monoclinic CrWMo₂Ta₂N₆ (Cm) was studied in r²SCAN, where its mass density equals 12.06 g/cm³, its average nearest-neighbour interatomic distance equals 2.138 Å, its unit-cell edge length a equals 14.78 Å, its unit cell dimension b equals 2.866 Å, its lattice constant c equals 5.681 Å and its interaxial angle β in the conventional cell equals 90.09 deg.

Within WC, FePdSb4 (P21/c) is found to have a density of electronic states g(E) within roughly 0.4 eV on either side of the Fermi level of 0.644 states/eV per atom.

tetragonal InNa₄Br₅ (I4/m) was studied in SevenNet-l3i5 (machine-learned potential), where its E_form equals -1.46 eV atom⁻¹.

Within r²SCAN, monoclinic Cd₃MgSe₂Te₂ (Cm) is found to have an atomic volume of 31.3 A^3/atom.

Within HSE06, tetragonal Al₃Ga₂As₃Sb₂ (I4̄m2) is found to have an E_form of -0.40 eV atom⁻¹.

Li substituting for Na (site 2 of 2) in KNa2BiBr6 (R3) (1 in 6) was studied in r²SCAN, where its substitutional energy equals 0.26 eV.

Co at the Ru position in tetragonal AlNiRuNb (I4̄m2) (1 in every 8 substituted) was studied in PET-OMat-S (machine-learned potential), where its substitutional energy equals 0.33 eV.

Within WC, tetragonal AlNi₂Hf₂As (I4̄2d) is found to have a calculated energy gap of 0.45 eV.

A neutral Mo vacancy in Zr3Nb2MoN6 (P-6m2) (48-atom cell, from the pure elements) was studied in r²SCAN, where its formation energy E_f equals 0.67 eV.

IrSbP (P21/c) was studied in LDA (remark: doubtful: it includes the strain energy of another functional's geometry), where its E_form equals -0.57 eV atom⁻¹.

Zn substituting for Li in Li3NbO4 (I-43m) (1 in 12) was studied in HSE06, where its unit-cell edge length a equals 8.436 Å, its average distance from the dopant site to its 6 nearest neighbors equals 2.126 Å and its relative change in volume per atom equals 1.681 %.

the (100) orthorhombic Fe₃N₂ surface (Pnma) (8.5 Å thick film) was studied in HISS, where its calculated energy gap equals 0.00 eV.